First-principles data

When Ru$_{2}$Al$_{3}$ in I4/mmm ((001) biaxial strain, ε = -1%) is calculated with PBEsol, the density of states N(E) averaged over approximately E$_{F}$ ± 0.2 eV is 0.285 states/eV per atom, the elastic strain energy is 3.295 meV/atom and the average of the two in-plane principal stresses (tension taken as positive) is -3.822 GPa.
When CGeSi$_{3}$ in C2/m (P = 16 GPa) is calculated with BLYP, the density of states N(E) averaged over approximately E$_{F}$ ± 0.2 eV is 0.215 states/eV per atom.